Calculated properties

r2SCAN+rVV10 predicts that (NH₄)₂C₂O₄·H₂O [Pba2] has a shear modulus of 9 GPa and a Young's modulus of 24 GPa. r²SCAN gives ScNb₂AlB₄ [P6₃/mmc] a shear modulus of 178 GPa and a Young's modulus of 412 GPa. r2SCAN+rVV10 predicts that BaY₂O₄ [Pmmn] has a density of 4.99 g/cm³, an energy above competing phases of 95 meV/atom and a cohesive energy of 6.74 eV/atom. r²SCAN gives FeTe [Cmme] an energy of formation of -0.1 eV per atom.